First-principles data

EAM (force field) gives Fe₂CoPt (I4/mmm) a minimum optical phonon frequency ω_min at the Γ point (imaginary modes negative) of 130.3 cm⁻¹.
PET-OMat-S (machine-learned potential) predicts that Sc₄CoGa₃ (Pmm2) has a minimum optical phonon frequency ω_min at the Γ point (imaginary modes negative) of 48.43 cm⁻¹.